With WC, we obtain for K4I3Cl [Im-3m] a mean electron effective mass of 0.31 m_e. With GGA-PBE, we obtain for the (110) surface of cubic BAs [F-43m] (6.8 Å film) an ionization energy of 5.23 eV. Calculations on a sheet of WMoTe4 [C2/m] (2-layer stack) with RPBE yield a theoretical band gap of 1.00 eV. Calculations on a (11-20)-oriented Al2NP surface [P3m1] (3.5 Å slab) with HSEsol yield a theoretical band gap of 3.52 eV.